1. Cs4K2SbP [P-6m2], -1% [0001] uniaxial strain: DFT (r2SCAN) (remark: doubtful) hole mass (harmonic mean over directions) 1.506 m_e
2. Mn5Cu [Cmmm]: DFT (r2SCAN) bulk modulus 81 GPa
3. Y2Ni3 [Cmce]: SevenNet-0 (machine-learned potential) formation energy -0.45 eV/atom
4. In3Se2S [P3m1]: PET-OMat-S+D3(BJ) (machine-learned potential) lowest optical phonon at the zone centre (negative if imaginary) 13.50 cm⁻¹